Calculated properties

At the GGA-PBEsol level, a substitutional Nb impurity at the Ta site (Nb_Ta) in TaWCo9Cu (space group R3m) (1 in 4) shows an energy of substitution of 0.22 eV. According to MACE-MPA-0 (machine-learned potential), Ga substituting for Zn in CoPtZn2 (space group Fm-3m) (1 in 16) has an energy of substitution of -0.49 eV. At the HSE level, a substitutional Li impurity at the Ni site (Li_Ni) in NiCuSn2 (space group Pmma) (1 in 8) (remark: doubtful: it includes the strain energy of another functional's geometry) shows an energy of substitution of 0.21 eV. At the r²SCAN level, a substitutional Hf impurity at the Nb site (Hf_Nb) in CuAu-type NbIr (1 in 16) shows an energy of substitution of -0.59 eV. According to SCAN, a substitutional Zn impurity at the Al site (Zn_Al) (site 2 of 3) in InAl3P4 (space group Pm) (1 in 12) (remark: doubtful: it includes the strain energy of another functional's geometry) has an energy of substitution of 1.74 eV. At the r²SCAN level, Ba substituting for La in LaNiO6At (space group P312) (1 in 6) shows an energy of substitution of 2.82 eV. According to SevenNet-l3i5 (machine-learned potential), Ge substituting for Si (6-fold site) in Fe3Al2Si3 (space group P-1) (1 in 12) has an energy of substitution of 0.57 eV. According to MACE-MPA-0 (machine-learned potential), a substitutional Bi impurity at the Sn site (Bi_Sn) (site 1 of 3) in Ba2MgAg3Sn4 (space group C222) (1 in 12) has an energy of substitution of -0.05 eV. At the r2SCAN+D3(BJ) level, a substitutional In impurity at the Sn site (In_Sn) in VSnS2Se2 (space group P-3m1) (1 in 4) shows an energy of substitution of 0.31 eV. According to optPBE-vdW, Ti substituting for Sc in Sc2Rh5B2Ge (space group P4/mbm) (1 in 8) (remark: doubtful: it includes the strain energy of another functional's geometry) has an energy of substitution of 0.96 eV. According to PET-OMat-S (machine-learned potential), a substitutional In impurity at the Pb site (In_Pb) (site 2 of 2) in Pb6Se5 (space group C2/m) (1 in 18) has an energy of substitution of 0.01 eV. At the HSE level, a substitutional W impurity at the Sc site (W_Sc) in ScS (space group P6_3/mmc) (1 in 18) (remark: doubtful: it includes the strain energy of another functional's geometry) shows an energy of substitution of 4.13 eV.